Simulation summary

Within r²SCAN, CsCl-type LiPd (Pm-3m) is found to have a B0 of 82 GPa.